Computed values

At the r2SCAN+rVV10//rev-vdW-DF2 level, the balanced reaction MoF₆(g) + 21/2 SiH₂I₂(g) → MoSi₂(s) + 3/2 SiF₄(g) + 7 SiHI₃(g) + 7 H₂(g) (remark: this method missed its lab check, putting depositions too far uphill) shows an E_elec(products) − E_elec(reactants) of -8.57 eV, a Gibbs reaction energy at 200 °C, all gases at 1 bar each of -10.22 eV, a Gibbs reaction energy at 300 °C, all gases at 1 bar each of -10.52 eV and a Gibbs reaction energy at 400 °C, all gases at 1 bar each of -10.85 eV.
According to r2SCAN+rVV10//rev-vdW-DF2, the reaction Co(tmeda)Cl2(g) + 2 HCOOH(g) → Co(s) + CH3N(CH3)CHCHN(CH3)CH3(g) + 2 CO2(g) + 2 H2(g) + 2 HCl(g) (tmeda: tetramethylethylenediamine) (remark: this method missed its lab check, putting depositions too far uphill) has an E_elec(products) − E_elec(reactants) of 2.83 eV, a Gibbs reaction energy at 200 °C, all gases at 1 bar each of -0.27 eV, a Gibbs reaction energy at 300 °C, all gases at 1 bar each of -0.78 eV and a Gibbs reaction energy at 400 °C, all gases at 1 bar each of -1.29 eV.
At the r2SCAN+rVV10//rev-vdW-DF2 level, the reaction Al(CH3CH(CH2)CH3)3(g) + Ru(CO)5(g) → RuAl(s) + 3 CH3C(CH2)CH3(g) + 5 CO(g) + 3/2 H2(g) (remark: this method missed its lab check, putting depositions too far uphill) shows an E_elec(products) − E_elec(reactants) of 4.57 eV, a Gibbs reaction energy at 200 °C, all gases at 1 bar each of -1.22 eV, a Gibbs reaction energy at 300 °C, all gases at 1 bar each of -2.28 eV and a Gibbs reaction energy at 400 °C, all gases at 1 bar each of -3.33 eV.
According to rev-vdW-DF2, the reaction Ni(tmeda)Cl2(g) + 3 Al(CH3)3(g) → NiAl(s) + 2 Al(CH3)2Cl(g) + tmeda(g) + 5 CH3(g) (tmeda: tetramethylethylenediamine) (remark: this method missed its lab check, putting depositions too far uphill) has an E_elec(products) − E_elec(reactants) of 5.89 eV, a Gibbs reaction energy at 200 °C, all gases at 1 bar each of 2.57 eV, a Gibbs reaction energy at 300 °C, all gases at 1 bar each of 1.98 eV and a Gibbs reaction energy at 400 °C, all gases at 1 bar each of 1.41 eV.
At the optB88-vdW//rev-vdW-DF2 level, the reaction WO2Cl2(g) + 3/8 (CH3)2NNH2(g) → W(s) + 3/4 CO2(g) + 3/8 N2(g) + 2 HCl(g) + 1/2 H2O(g) (remark: this method missed its lab check, putting depositions too far uphill) shows an E_elec(products) − E_elec(reactants) of 1.87 eV, a Gibbs reaction energy at 200 °C, all gases at 1 bar each of 0.27 eV, a Gibbs reaction energy at 300 °C, all gases at 1 bar each of -0.02 eV and a Gibbs reaction energy at 400 °C, all gases at 1 bar each of -0.31 eV.
According to optB88-vdW//rev-vdW-DF2, the reaction 7/11 ZrSi2(s) + SiH3N(CH3)2(g) → 1/11 Si3N4(s) + 2 SiC(s) + 7/11 ZrN(s) + 9/2 H2(g) (remark: not checked against measurements) has an E_elec(products) − E_elec(reactants) of -2.20 eV, a Gibbs reaction energy at 200 °C, all gases at 1 bar each of -4.49 eV, a Gibbs reaction energy at 300 °C, all gases at 1 bar each of -4.81 eV and a Gibbs reaction energy at 400 °C, all gases at 1 bar each of -5.15 eV.
According to rev-vdW-DF2, the reaction Ni(acac)2(g) + 13/11 SiH4(g) → Ni(s) + 13/11 SiH3OC(CH3)(CHC(CH3)(O))(g) + 4/11 CH3C(CH2)OH(g) + 13/11 C2H4(g) + 7/11 CO2(g) (acac: acetylacetonate) (remark: this method missed its lab check, putting depositions too far uphill) has an E_elec(products) − E_elec(reactants) of 0.20 eV, a Gibbs reaction energy at 200 °C, all gases at 1 bar each of -0.85 eV, a Gibbs reaction energy at 300 °C, all gases at 1 bar each of -1.06 eV and a Gibbs reaction energy at 400 °C, all gases at 1 bar each of -1.28 eV.
According to optB88-vdW//rev-vdW-DF2, the reaction 19 Mo2N(s) + MoH2Cp2(g) → 10 Mo2C(s) + 19 MoN(s) + 6 H2(g) (remark: this method missed its lab check, putting depositions too far uphill) has an E_elec(products) − E_elec(reactants) of -7.01 eV, a Gibbs reaction energy at 200 °C, all gases at 1 bar each of -9.84 eV, a Gibbs reaction energy at 300 °C, all gases at 1 bar each of -10.17 eV and a Gibbs reaction energy at 400 °C, all gases at 1 bar each of -10.50 eV.
At the RPBE//rev-vdW-DF2 level, the reaction 3 Al(CH3CH(CH2)CH3)3(g) + Cu(acac)2(g) → CuAl(s) + 2 Al(CH3CH(CH2)CH3)2(acac)(g) + 5 CH3C(CH2)CH3(g) + 5/2 H2(g) (acac: acetylacetonate) (remark: this method missed its lab check, putting depositions too far uphill) shows an E_elec(products) − E_elec(reactants) of -2.57 eV, a Gibbs reaction energy at 200 °C, all gases at 1 bar each of -6.88 eV, a Gibbs reaction energy at 300 °C, all gases at 1 bar each of -7.64 eV and a Gibbs reaction energy at 400 °C, all gases at 1 bar each of -8.41 eV.
According to rev-vdW-DF2, the reaction Hf(N(CH3)2)3Cp(g) + SiH4(g) → HfSi(s) + 4 C2H4(g) + 3 HCN(g) + 4 H2(g) (remark: this method missed its lab check, putting depositions too far uphill) has an E_elec(products) − E_elec(reactants) of 8.13 eV, a Gibbs reaction energy at 200 °C, all gases at 1 bar each of 0.96 eV, a Gibbs reaction energy at 300 °C, all gases at 1 bar each of -0.33 eV and a Gibbs reaction energy at 400 °C, all gases at 1 bar each of -1.62 eV.
At the r2SCAN+rVV10//rev-vdW-DF2 level, the overall reaction Mo(CH₂CHCHCH₂)₃ (g) + 3H₂ (g) → Mo (s) + 6C₂H₄ (g) (remark: this method missed its lab check, putting depositions too far uphill) shows an E_elec(products) − E_elec(reactants) of 0.22 eV, a Gibbs reaction energy at 200 °C, all gases at 1 bar each of -1.79 eV, a Gibbs reaction energy at 300 °C, all gases at 1 bar each of -2.26 eV and a Gibbs reaction energy at 400 °C, all gases at 1 bar each of -2.71 eV.
At the rev-vdW-DF2 level, the reaction Pt(CH3)2(CO)2(g) + HCOOH(g) → Pt(s) + CO2(g) + 2 CO(g) + 2 CH4(g) (remark: this method missed its lab check, putting depositions too far uphill) shows an E_elec(products) − E_elec(reactants) of -0.77 eV, a Gibbs reaction energy at 200 °C, all gases at 1 bar each of -2.63 eV, a Gibbs reaction energy at 300 °C, all gases at 1 bar each of -2.98 eV and a Gibbs reaction energy at 400 °C, all gases at 1 bar each of -3.32 eV.
According to RPBE//rev-vdW-DF2, the reaction HfI4(g) + 4 SiH3Cl(g) → HfSi2(s) + 2 SiCl2(g) + 6 H2(g) + 4 I(g) (remark: this method missed its lab check, putting depositions too far uphill) has an E_elec(products) − E_elec(reactants) of 10.07 eV, a Gibbs reaction energy at 200 °C, all gases at 1 bar each of 6.24 eV, a Gibbs reaction energy at 300 °C, all gases at 1 bar each of 5.49 eV and a Gibbs reaction energy at 400 °C, all gases at 1 bar each of 4.74 eV.
According to rev-vdW-DF2, the reaction of ZrF₄(g) with 4 SiHCl₃(g) and 4 H₂(g) to give ZrSi₂(s), 2 SiF₂(g) and 12 HCl(g) (remark: this method missed its lab check, putting depositions too far uphill) has an E_elec(products) − E_elec(reactants) of 11.43 eV, a Gibbs reaction energy at 200 °C, all gases at 1 bar each of 7.86 eV, a Gibbs reaction energy at 300 °C, all gases at 1 bar each of 7.15 eV and a Gibbs reaction energy at 400 °C, all gases at 1 bar each of 6.43 eV.
At the RPBE//rev-vdW-DF2 level, the formation of Ti₅Si₃(s) + 24 SiCl₄(g) + 11 H₂(g) + 5 CH₄(g) from 5 Ti(CH₃)Cl₃(g) + 27 SiHCl₃(g) (remark: this method missed its lab check, putting depositions too far uphill) shows an E_elec(products) − E_elec(reactants) of -0.13 eV, a Gibbs reaction energy at 200 °C, all gases at 1 bar each of -1.31 eV, a Gibbs reaction energy at 300 °C, all gases at 1 bar each of -1.55 eV and a Gibbs reaction energy at 400 °C, all gases at 1 bar each of -1.78 eV.
According to rev-vdW-DF2, the reaction 2 Ni(PF3)4(g) + 9/4 [AlH(CH3)2]2(g) → Ni2Al3(s) + 3/2 Al(CH3)3(g) + 8 PF3(g) + 9/2 CH4(g) (remark: this method missed its lab check, putting depositions too far uphill) has an E_elec(products) − E_elec(reactants) of -0.87 eV, a Gibbs reaction energy at 200 °C, all gases at 1 bar each of -7.72 eV, a Gibbs reaction energy at 300 °C, all gases at 1 bar each of -9.08 eV and a Gibbs reaction energy at 400 °C, all gases at 1 bar each of -10.40 eV.
At the rev-vdW-DF2 level, the reaction CoCp2(g) + 10/3 SiH2Cl2(g) → CoSi2(s) + 2/3 CpH(g) + 4/3 SiHCl3(g) + 10/3 C2H2(g) + H2(g) + 8/3 HCl(g) (remark: this method missed its lab check, putting depositions too far uphill) shows an E_elec(products) − E_elec(reactants) of 6.92 eV, a Gibbs reaction energy at 200 °C, all gases at 1 bar each of 3.48 eV, a Gibbs reaction energy at 300 °C, all gases at 1 bar each of 2.83 eV and a Gibbs reaction energy at 400 °C, all gases at 1 bar each of 2.18 eV.
At the rev-vdW-DF2 level, the reaction 2 Cu(hfac)(cod)(g) → Cu(s) + Cu(hfac)2(g) + 2 cod(g) (cod: 1,5-cyclooctadiene, hfac: hexafluoroacetylacetonate) (remark: this method missed its lab check, putting depositions too far uphill) shows an E_elec(products) − E_elec(reactants) of 1.02 eV, a Gibbs reaction energy at 200 °C, all gases at 1 bar each of 0.20 eV, a Gibbs reaction energy at 300 °C, all gases at 1 bar each of 0.04 eV and a Gibbs reaction energy at 400 °C, all gases at 1 bar each of -0.11 eV.
At the RPBE//rev-vdW-DF2 level, the reaction Ir(C2H4)2Cp(g) + 15/7 AlH(CH3)2(g) → IrAl(s) + 8/7 AlCp(g) + 2 C2H4(g) + 25/7 CH4(g) (remark: this method missed its lab check, putting depositions too far uphill) shows an E_elec(products) − E_elec(reactants) of -4.31 eV, a Gibbs reaction energy at 200 °C, all gases at 1 bar each of -5.94 eV, a Gibbs reaction energy at 300 °C, all gases at 1 bar each of -6.30 eV and a Gibbs reaction energy at 400 °C, all gases at 1 bar each of -6.65 eV.
According to RPBE//rev-vdW-DF2, the reaction Ti(N(CH3)2)3Cp(g) + Si2H6(g) → TiSi2(s) + CpH(g) + 3 CH3NCH2(g) + 4 H2(g) (remark: this method missed its lab check, putting depositions too far uphill) has an E_elec(products) − E_elec(reactants) of 2.95 eV, a Gibbs reaction energy at 200 °C, all gases at 1 bar each of -1.46 eV, a Gibbs reaction energy at 300 °C, all gases at 1 bar each of -2.25 eV and a Gibbs reaction energy at 400 °C, all gases at 1 bar each of -3.04 eV.
According to optB88-vdW//rev-vdW-DF2, the reaction Ru(tmm)(CO)3(g) + 4 O3(g) → Ru(s) + 5 CO2(g) + 2 CO(g) + 3 H2O(g) (tmm: trimethylenemethane) (remark: this method missed its lab check, putting depositions too far uphill) has an E_elec(products) − E_elec(reactants) of -29.39 eV, a Gibbs reaction energy at 200 °C, all gases at 1 bar each of -32.57 eV, a Gibbs reaction energy at 300 °C, all gases at 1 bar each of -33.26 eV and a Gibbs reaction energy at 400 °C, all gases at 1 bar each of -33.93 eV.
At the RPBE//rev-vdW-DF2 level, the reaction TiCpCl3(g) + 15 AlH(CH3)2(g) → Al3Ti(s) + AlCp(g) + 10 Al(CH3)3(g) + AlCl3(g) + 15/2 H2(g) (remark: this method missed its lab check, putting depositions too far uphill) shows an E_elec(products) − E_elec(reactants) of -5.51 eV, a Gibbs reaction energy at 200 °C, all gases at 1 bar each of -5.86 eV, a Gibbs reaction energy at 300 °C, all gases at 1 bar each of -5.98 eV and a Gibbs reaction energy at 400 °C, all gases at 1 bar each of -6.10 eV.
According to rev-vdW-DF2, the reaction Sc(N(CH3)2)3(g) + 1/3 Si3H8(g) → ScSi(s) + 3 CH3NCH2(g) + 17/6 H2(g) (remark: this method missed its lab check, putting depositions too far uphill) has an E_elec(products) − E_elec(reactants) of 2.55 eV, a Gibbs reaction energy at 200 °C, all gases at 1 bar each of -0.71 eV, a Gibbs reaction energy at 300 °C, all gases at 1 bar each of -1.29 eV and a Gibbs reaction energy at 400 °C, all gases at 1 bar each of -1.86 eV.
According to r2SCAN+rVV10//rev-vdW-DF2, the reaction MoF6(g) + 3/2 H2(g) + NH3(g) → MoN(s) + 6 HF(g) (remark: this method missed its lab check, putting depositions too far uphill) has an E_elec(products) − E_elec(reactants) of 1.36 eV, a Gibbs reaction energy at 200 °C, all gases at 1 bar each of -0.27 eV, a Gibbs reaction energy at 300 °C, all gases at 1 bar each of -0.62 eV and a Gibbs reaction energy at 400 °C, all gases at 1 bar each of -0.97 eV.
According to rev-vdW-DF2, the reaction Ir(hfac)(CO)2(g) + 1/2 SiH4(g) → Ir(s) + 1/2 SiH3OC(CF3)(CHC(CF3)(O))(g) + 1/2 Hhfac(g) + 2 CO(g) (Hhfac: hexafluoroacetylacetone (enol), hfac: hexafluoroacetylacetonate) (remark: this method missed its lab check, putting depositions too far uphill) has an E_elec(products) − E_elec(reactants) of 0.97 eV, a Gibbs reaction energy at 200 °C, all gases at 1 bar each of -0.25 eV, a Gibbs reaction energy at 300 °C, all gases at 1 bar each of -0.49 eV and a Gibbs reaction energy at 400 °C, all gases at 1 bar each of -0.73 eV.